{"formula": "(0001)-oriented PbAlIO6 surface", "sg": "P312, No. 149", "xc": "r²SCAN+rVV10", "ionisation energy [eV]": 5.73}